Simulation summary

formula	system	functional	remark	largest free energy barrier at 25 °C measured from the reactants or any preceding minimum [kJ mol⁻¹]	log10 of the Eyring rate constant per bond (s⁻¹) at 25 °C and 1 M preassociated etchant
Si-N bond breaking in silicon nitride (modeled by the cluster Si(NHSiH3)(NH2)2-NH2) by an aqueous etchant of HF plus HCl	microsolvated by 3 additional H2O, c(preassociated etchant) = 1 mol/L, associative path	ωB97M-V/C-PCM//B3LYP-D4	this method missed its lab check; ωB97M-V's Si-N barriers are far below those from measured etch rates	31.3	7.3